Calculated properties

compound & symmetry & case & functional & result \\
\hline
CsTiO6Br & P312 & - & PBEsol & reciprocal of the direction-averaged inverse hole effective mass 3.106 mₑ; modulus of rigidity (Hill average) 22.00 GPa; VRH-averaged elastic modulus E 58.31 GPa; elastic stiffness constant C11 140.2 GPa; elastic stiffness constant C12 82.40 GPa \\
Na2CuAsS4 & I-42m & - & HSE06 & lowest q = 0 optical phonon frequency ν_opt (minus sign if imaginary) 69.29 1/cm \\
InGa2PSb2 & Cm & - & PBEsol & modulus of rigidity (Hill average) 30.60 GPa; VRH-averaged elastic modulus E 77.49 GPa; Poisson's ratio νH in the Hill approximation 0.266; HV (empirical estimate) 4.621 GPa; longitudinal wave speed cL in a polycrystal 4.227 km s⁻¹; transverse elastic wave velocity in the polycrystal 2.386 km s⁻¹ \\
ScRhZn4 & F-43m & - & SevenNet-0 (machine-learned potential) & compression modulus 99 GPa \\
BaCaPd2Al4 & Amm2 & - & HSE06 & ΔHf -0.7 eV/atom \\
Sn4S6TeSe & P3m1 & - & optPBE-vdW & calculated band-gap energy 0.6 eV \\
VMo5 & Cmmm & - & LDA & density of states N(E) averaged over approximately EF ± 0.2 eV 0.548 states/eV per atom \\
Sc3InAlN5 & R3m & - & PET-OMAD-S (machine-learned potential) & mean atomic volume 11 Å^3/atom \\
Al2PSb & P-4m2 & - & MACE-MPA-0 (machine-learned potential) & mean atomic volume 25 Å^3/atom \\
Sr3CaO4 & Pm-3m & - & WC & ΔHf -3.0 eV/atom \\
BaGe2Si2 & P-3m1 & - & LDA & density of states N(E) averaged over approximately EF ± 0.2 eV 0.275 states/eV per atom \\
Ba3NiO4 & R-3c & +2.4% uniaxial deformation along [11-20], cell otherwise fixed & HSEsol & net magnetization 0.2 μ_B/atom \\